First-principles data

Q: What does r2SCAN meta-GGA give for Pd3Cu21Ag2Au10 (Pmmm)?
A: The modulus of rigidity is 50 GPa and the Young's modulus is 136 GPa.

Task: estimate the r2SCAN meta-GGA result for a (110)-oriented YAg₄SnSb₂Te₈ surface (#12).
Answer: E_surf 0.31 J m⁻²